First-principles data

With r2SCAN shifted to the HSE06 gap, we obtain for SrPtO3 (Pnma) a theoretical absorption onset relative to the band gap of 0.09 eV, an E$_{onset}$ (direct absorption, α = 10/μm) of 2.14 eV, a direct-transition absorption coefficient α(589 nm) of 8.3 per μm and an ideal PCE at 0.5 μm absorber thickness (direct transitions only) of 25.3 %.
With r2SCAN+rVV10 shifted to the HSE06 gap, we obtain for Tl2PbNpS4 (P2/m) a theoretical absorption onset relative to the band gap of 0.60 eV, an E$_{onset}$ (direct absorption, α = 10/μm) of 2.86 eV, a direct-transition absorption coefficient α(589 nm) of 3.8 per μm and an ideal PCE at 0.5 μm absorber thickness (direct transitions only) of 16.6 %.
Calculations on Cu$_{3}$EuPb$_{2}$Sr$_{2}$O$_{8}$ (P4/mmm, no. 123) with r2SCAN shifted to the HSE06 gap yield a theoretical absorption onset relative to the band gap of 0.00 eV, an E$_{onset}$ (direct absorption, α = 10/μm) of 2.14 eV, a direct-transition absorption coefficient α(589 nm) of 4.0 per μm and an ideal PCE at 0.5 μm absorber thickness (direct transitions only) of 23.4 %.
Calculations on K5OIBr2 (Immm) with r2SCAN+rVV10 shifted to the HSE06 gap yield a theoretical absorption onset relative to the band gap of 0.58 eV, an E$_{onset}$ (direct absorption, α = 10/μm) of 5.61 eV, a direct-transition absorption coefficient α(589 nm) of 0.00 per μm and an ideal PCE at 0.5 μm absorber thickness (direct transitions only) of 4.0 %.
Calculations on Cu$_{2}$Cs$_{2}$GeBr$_{6}$ (C2/m, no. 12) with r2SCAN+rVV10 shifted to the HSE06 gap yield a theoretical absorption onset relative to the band gap of 0.28 eV, an E$_{onset}$ (direct absorption, α = 10/μm) of 2.74 eV, a direct-transition absorption coefficient α(589 nm) of 0.00 per μm and an ideal PCE at 0.5 μm absorber thickness (direct transitions only) of 13.6 %.
Calculations on Pu$_{4}$Al$_{4}$O$_{11}$ (Pm, no. 6) with r2SCAN shifted to the HSE06 gap yield a theoretical absorption onset relative to the band gap of 0.05 eV, an E$_{onset}$ (direct absorption, α = 10/μm) of 1.31 eV and an ideal PCE at 0.5 μm absorber thickness (direct transitions only) of 31.4 %.
With r2SCAN shifted to the HSE06 gap, we obtain for ZrNa$_{2}$GeSe$_{4}$ (P2/m, no. 10) a theoretical absorption onset relative to the band gap of 0.84 eV, an E$_{onset}$ (direct absorption, α = 10/μm) of 1.92 eV and an ideal PCE at 0.5 μm absorber thickness (direct transitions only) of 11.6 %.
With r2SCAN+U shifted to the HSE06 gap, we obtain for AgNiF4 (P21/c) a theoretical absorption onset relative to the band gap of 0.22 eV, an E$_{onset}$ (direct absorption, α = 10/μm) of 2.58 eV, a direct-transition absorption coefficient α(589 nm) of 0.00 per μm and an ideal PCE at 0.5 μm absorber thickness (direct transitions only) of 14.5 %.
With r2SCAN shifted to the HSE06 gap, we obtain for Pu$_{3}$Ba$_{2}$O$_{8}$ (C2/m, no. 12) a theoretical absorption onset relative to the band gap of 0.04 eV, an E$_{onset}$ (direct absorption, α = 10/μm) of 2.99 eV, a direct-transition absorption coefficient α(589 nm) of 0.00 per μm and an ideal PCE at 0.5 μm absorber thickness (direct transitions only) of 9.2 %.
With r2SCAN shifted to the HSE06 gap, we obtain for In$_{2}$YIO$_{8}$ (Cmmm, no. 65) a theoretical absorption onset relative to the band gap of 1.05 eV, an E$_{onset}$ (direct absorption, α = 10/μm) of 4.06 eV, a direct-transition absorption coefficient α(589 nm) of 0.70 per μm and an ideal PCE at 0.5 μm absorber thickness (direct transitions only) of 12.7 %.
With r2SCAN+rVV10 shifted to the HSE06 gap, we obtain for GeAtBr (P3m1, no. 156) a theoretical absorption onset relative to the band gap of 0.26 eV, an E$_{onset}$ (direct absorption, α = 10/μm) of 2.93 eV, a direct-transition absorption coefficient α(589 nm) of 0.00 per μm and an ideal PCE at 0.5 μm absorber thickness (direct transitions only) of 10.6 %.
Calculations on astatine iodide (Cmcm, no. 63) with r2SCAN+rVV10 shifted to the HSE06 gap yield a theoretical absorption onset relative to the band gap of 0.53 eV, an E$_{onset}$ (direct absorption, α = 10/μm) of 2.46 eV, a direct-transition absorption coefficient α(589 nm) of 0.031 per μm and an ideal PCE at 0.5 μm absorber thickness (direct transitions only) of 12.8 %.
Calculations on Bi$_{4}$O$_{7}$ (P$\bar{1}$, no. 2) with r2SCAN shifted to the HSE06 gap yield a theoretical absorption onset relative to the band gap of 0.22 eV, an E$_{onset}$ (direct absorption, α = 10/μm) of 2.98 eV, a direct-transition absorption coefficient α(589 nm) of 0.00 per μm and an ideal PCE at 0.5 μm absorber thickness (direct transitions only) of 12.5 %.
With r2SCAN+rVV10 shifted to the HSE06 gap, we obtain for Ga$_{2}$Fr$_{2}$As$_{2}$Se (C2/m, no. 12) a theoretical absorption onset relative to the band gap of 0.49 eV, an E$_{onset}$ (direct absorption, α = 10/μm) of 2.28 eV, a direct-transition absorption coefficient α(589 nm) of 4.2 per μm and an ideal PCE at 0.5 μm absorber thickness (direct transitions only) of 20.2 %.
With r2SCAN+U shifted to the HSE06 gap, we obtain for Ag2NiF8 (P21/c) a theoretical absorption onset relative to the band gap of 0.01 eV, an E$_{onset}$ (direct absorption, α = 10/μm) of 2.65 eV, a direct-transition absorption coefficient α(589 nm) of 0.00 per μm and an ideal PCE at 0.5 μm absorber thickness (direct transitions only) of 15.8 %.
Calculations on NpCoCaO6 (P-31c) with r2SCAN+U shifted to the HSE06 gap yield a theoretical absorption onset relative to the band gap of 0.24 eV, an E$_{onset}$ (direct absorption, α = 10/μm) of 3.64 eV, a direct-transition absorption coefficient α(589 nm) of 0.00 per μm and an ideal PCE at 0.5 μm absorber thickness (direct transitions only) of 7.6 %.
With r2SCAN+U+rVV10 shifted to the HSE06 gap, we obtain for TiPaCl$_{6}$ (C2/m, no. 12) a theoretical absorption onset relative to the band gap of 0.53 eV, an E$_{onset}$ (direct absorption, α = 10/μm) of 2.90 eV, a direct-transition absorption coefficient α(589 nm) of 0.00 per μm and an ideal PCE at 0.5 μm absorber thickness (direct transitions only) of 7.0 %.
Calculations on MnThSe3 (Cmcm) with r2SCAN shifted to the HSE06 gap yield a theoretical absorption onset relative to the band gap of 0.80 eV, an E$_{onset}$ (direct absorption, α = 10/μm) of 2.83 eV, a direct-transition absorption coefficient α(589 nm) of 0.24 per μm and an ideal PCE at 0.5 μm absorber thickness (direct transitions only) of 10.9 %.
With r2SCAN+rVV10 shifted to the HSE06 gap, we obtain for AuLaS$_{2}$ (C2/m, no. 12) a theoretical absorption onset relative to the band gap of 0.60 eV, an E$_{onset}$ (direct absorption, α = 10/μm) of 3.20 eV, a direct-transition absorption coefficient α(589 nm) of 0.00 per μm and an ideal PCE at 0.5 μm absorber thickness (direct transitions only) of 5.8 %.
Calculations on Ta$_{2}$CrZn$_{2}$O$_{8}$ (C2/c, no. 15) with r2SCAN+U shifted to the HSE06 gap yield a theoretical absorption onset relative to the band gap of 0.04 eV, an E$_{onset}$ (direct absorption, α = 10/μm) of 2.80 eV, a direct-transition absorption coefficient α(589 nm) of 0.00 per μm and an ideal PCE at 0.5 μm absorber thickness (direct transitions only) of 14.8 %.
Calculations on TaCuAg$_{2}$Te$_{4}$ (P$\bar{4}$2m, no. 111) with r2SCAN+rVV10 shifted to the HSE06 gap yield a theoretical absorption onset relative to the band gap of 0.62 eV, an E$_{onset}$ (direct absorption, α = 10/μm) of 2.54 eV, a direct-transition absorption coefficient α(589 nm) of 0.00 per μm and an ideal PCE at 0.5 μm absorber thickness (direct transitions only) of 10.9 %.
With r2SCAN+rVV10 shifted to the HSE06 gap, we obtain for Cs$_{5}$SiP$_{3}$ (Pnma, no. 62) a theoretical absorption onset relative to the band gap of 0.31 eV, an E$_{onset}$ (direct absorption, α = 10/μm) of 2.37 eV, a direct-transition absorption coefficient α(589 nm) of 3.7 per μm and an ideal PCE at 0.5 μm absorber thickness (direct transitions only) of 21.2 %.
Calculations on KCsAs$_{2}$P (Fmmm, no. 69) with r2SCAN+rVV10 shifted to the HSE06 gap yield a theoretical absorption onset relative to the band gap of 0.17 eV, an E$_{onset}$ (direct absorption, α = 10/μm) of 1.57 eV, a direct-transition absorption coefficient α(589 nm) of 32 per μm and an ideal PCE at 0.5 μm absorber thickness (direct transitions only) of 25.8 %.
Calculations on Co$_{2}$SrBaO$_{6}$ (P$\bar{6}$m2, no. 187) with r2SCAN+U shifted to the HSE06 gap yield a theoretical absorption onset relative to the band gap of 0.19 eV, an E$_{onset}$ (direct absorption, α = 10/μm) of 3.01 eV, a direct-transition absorption coefficient α(589 nm) of 0.00 per μm and an ideal PCE at 0.5 μm absorber thickness (direct transitions only) of 7.2 %.